DFT results

| formula | symmetry | case | functional | remark | result |
|---|---|---|---|---|---|
| F5 La1 Zn1 | C2/c | neutral lanthanum vacancy, supercell size: 28 atoms, reference: pure elements | MACE-MPA-0 (machine-learned potential) | - | defect formation energy 17.7 eV |
| Ru7SSi8 | P1 | far pair | HSE06 hybrid DFT | doubtful: it includes the strain energy of another functional's geometry | energy change ΔE on forming the pair from isolated defects -0.738 eV |
| Zr2ZnAl | - | (010) film, about 8 Å thick (on the ordered crystal's own axes) | HSE06 hybrid DFT | - | E_vac − EF 3.3 eV |
| Au3 Sc4 Sn1 | R3̄m | aluminum incorporated on the tin sublattice, sublattice concentration 1/4 | r²SCAN+SOC | - | energy of substitution 0.1 eV |
| Co1 In2 Sc3 | P4/mmm | - | r²SCAN+rVV10 | - | V/N 20 A^3/atom |
| InTe | I4/mcm | (101) surface, 8.1 Å film | HSE06 hybrid DFT | - | electron affinity 3.8 eV |
| SrPd2GeP | I4mm | Li substituting for Pd, 1 in 10 | PET-MAD-S 1.6 (machine-learned potential) | - | energy of substitution 0.0 eV |
| Hf1 Ni2 Si3 Ti2 | Pm | neutral nickel vacancy (3-fold site), supercell size: 32 atoms, reference: pure elements | r²SCAN+rVV10 | - | defect formation energy 1.1 eV |
| Pd25Ge9 | P-3 | Au substituting for Pd (next to 3 Ge and 9 Pd), 1 in 25 | r2SCAN meta-GGA | - | average DOS within approximately ±0.4 eV of the Fermi level 0.402 states/eV per atom |
| Au2 Pd6 Zr1 | C2/m | neutral palladium vacancy (next to 3 Au and 9 Pd), 36-atom supercell | r²SCAN+SOC | - | average DOS within approximately ±0.4 eV of the Fermi level 0.516 states/eV per atom |
| Hf1 Ta3 V8 | P3m1 | bismuth incorporated on the tantalum sublattice (next to 4 Ta and 12 V), x_Bi = 16.7% | TM | - | average DOS within approximately ±0.4 eV of the Fermi level 1.226 states/eV per atom |
| Au1 Cu1 Ni3 Sn2 | Cm | - | HSE06 hybrid DFT | - | calculated energy band gap 0.0 eV |